DFT results

formula & functional & work of separation [J/m2] & shortest interatomic distance across the interface [Å] & ΔΦ (Bi relative to Cu) [eV] \\
\hline
rhombohedral Bi(0001)/fcc Cu(111) & r2SCAN+rVV10 & 1.23 & 2.62 & -0.77 \\